DFT results

1. (11-20)-oriented RbScTe2 surface (#194), 10.6 Å slab: r2SCAN+D3(BJ) electron affinity χ 3.04 eV
2. (11-20)-oriented hexagonal lanthanum oxysulphide surface, 8.0 Å slab: PBEsol electron affinity χ 1.72 eV
3. BiSeBr (bismuth selenide bromide), nanosheet: PBEsol (remark: doubtful) electron affinity χ 4.63 eV
4. (11-20)-oriented InSnBr3 surface (#148), 7.8 Å slab: HSE06 electron affinity χ 3.23 eV
5. (110)-oriented Cd2SeTe surface (#26), 11.5 Å slab: HSE06 electron affinity χ 4.00 eV
6. (11-20)-oriented Al2B2P3Sb surface (#160), 9.1 Å slab: LDA electron affinity χ 4.67 eV
7. Cu2CdGeSe4 (Pmn21), (110) surface, 10.4 Å film: PBEsol electron affinity χ 4.14 eV
8. (11-20)-oriented HfTi2SiC4 surface (#156), 6.7 Å slab: HSE06 electron affinity χ 2.78 eV